Calculated properties

a free-standing (-111) slab of monoclinic (P21/c) Hf₀.₅Zr₀.₅O₂ with 5 cation layers (alternating Hf and Zr planes, 4 HF adsorbed per 44 Å² cell on each surface) was studied in r2SCAN+rVV10 (remark: not checked against measurements; sensitive to the arrangement of H), where its average bond length of 3-fold coordinated O at the surface with the higher vacuum level equals 2.07 Å, its ⟨q_Bader⟩ of O bound to 3 cations at the higher-E_vac surface equals -1.28 e, its average bond length of 4-fold coordinated O at the surface with the higher vacuum level equals 2.20 Å, its ⟨q_Bader⟩ of O bound to 4 cations at the higher-E_vac surface equals -1.34 e, its average bond length d of H₂O with 1 cation neighbor on the higher-vacuum-level side equals 2.33 Å and its average Bader charge of H₂O bonded to 1 cation on the surface with the higher vacuum level equals 0.05 e.